Q: What does ωB97M(2) with measured sublimation enthalpies give for the reaction Ru(acac)3(g) + 3 HCHO(g) → Ru(s) + 27/4 C2H4(g) + 9/2 CO2(g) (acac: acetylacetonate) (remark: the same calculation in ωB97M-V missed its lab check)?
A: The enthalpy of reaction at 298 K is 0.04 eV.

Task: estimate the ωB97M-V with measured sublimation enthalpies and rev-vdW-DF2's formation energy of the solid result for the reaction Ti(N(CH3)2)2Cl2(g) + 7 AlH3(N(CH3)3)(g) → Al3Ti(s) + 2 AlH2(N(CH3)2)(g) + 2 AlH2Cl(g) + 7 N(CH3)3(g) + 13/2 H2(g) (remark: this method missed its lab check).
Answer: enthalpy of reaction at 298 K 2.49 eV

Q: What does ωB97M-V with measured sublimation enthalpies and rev-vdW-DF2's formation energy of the solid give for the reaction Sc(N(CH3)2)3(g) + 3 [Al(CH3)2Cl]2(g) + 3 H2(g) → Al3Sc(s) + 3 Al(CH3)Cl2(g) + 3 HCN(g) + 12 CH4(g) (remark: this method missed its lab check)?
A: The enthalpy of reaction at 298 K is 1.22 eV.

Task: estimate the ωB97M-V with measured sublimation enthalpies and rev-vdW-DF2's formation energy of the solid result for the reaction 3 [Al(N(CH3)2)3]2(g) + Ru(CO)5(g) → RuAl6(s) + 9 HN(CH3)2(g) + 9 CH3NCH2(g) + 5 CO(g) (remark: this method missed its lab check).
Answer: enthalpy of reaction at 298 K 21.41 eV

Task: estimate the ωB97M(2) with measured sublimation enthalpies result for the reaction Rh(acac)(CO)2(g) + 1/2 SiH4(g) → Rh(s) + 1/2 SiH3OC(CH3)(CHC(CH3)(O))(g) + 2 CHCOH(g) + 1/2 CO2(g) (acac: acetylacetonate) (remark: the same calculation in ωB97M-V missed its lab check).
Answer: enthalpy of reaction at 298 K 4.75 eV

Q: What does ωB97M(2) with measured sublimation enthalpies give for conversion of one TaCl5(g) with 5 Al(CH3)3(g) to Ta(s), releasing 5 Al(CH3)2Cl(g) and 5 CH3(g) (remark: the same calculation in ωB97M-V missed its lab check)?
A: The enthalpy of reaction at 298 K is 6.33 eV.

Q: What does ωB97M(2) with measured sublimation enthalpies and rev-vdW-DF2's formation energy of the solid give for the reaction W((CH3)3CN)2(N(CH3)2)2(g) + 2 SiH3CH3(g) → WSi2(s) + 2 CH3C(CH2)CH3(g) + 2 CH3NCH2(g) + 2 HCN(g) + 7 H2(g) (remark: the same calculation in ωB97M-V missed its lab check)?
A: The enthalpy of reaction at 298 K is 6.48 eV.

Task: estimate the ωB97M(2) with measured sublimation enthalpies result for MoOCl3(g) + 3/2 H2(g) → Mo(s) + 1/2 O2(g) + 3 HCl(g) (remark: the same calculation in ωB97M-V missed its lab check).
Answer: enthalpy of reaction at 298 K 2.16 eV

Task: estimate the ωB97M(2) with measured sublimation enthalpies and rev-vdW-DF2's formation energy of the solid result for the reaction Co(acac)2(g) + Si2H6(g) → CoSi2(s) + CH3CHCHC(CH3)O(g) + CH3CCH(g) + HCHO(g) + CO(g) + 2 H2(g) + H2O(g) (acac: acetylacetonate) (remark: the same calculation in ωB97M-V missed its lab check).
Answer: enthalpy of reaction at 298 K 1.63 eV

Q: What does CCSD(T) with measured sublimation enthalpies and rev-vdW-DF2's formation energy of the solid give for the reaction TiCpCl3(g) + 7/2 SiH3N(CH3)2(g) → TiSi2(s) + 7/2 CH3NCH2(g) + 3/2 SiCl2(g) + 5/2 C2H4(g) + 9/2 H2(g)?
A: The enthalpy of reaction at 298 K is 7.00 eV.

Task: estimate the ωB97M(2) with measured sublimation enthalpies and rev-vdW-DF2's formation energy of the solid result for the reaction 3 MoH2Cp2(g) + SiCl4(g) + 8 H2(g) → Mo3Si(s) + 3 CpH(g) + 15/2 C2H4(g) + 4 HCl(g) (remark: the same calculation in ωB97M-V missed its lab check).
Answer: enthalpy of reaction at 298 K 2.43 eV

Task: estimate the ωB97M-V with measured sublimation enthalpies and rev-vdW-DF2's formation energy of the solid result for the reaction Ni(Me-amd)2(g) + 2 SiH4(g) → NiSi2(s) + 2 CH3NC(CH3)NCH2(g) + 5 H2(g) (Me-amd: N,N'-dimethylacetamidinate) (remark: this method missed its lab check).
Answer: enthalpy of reaction at 298 K 0.01 eV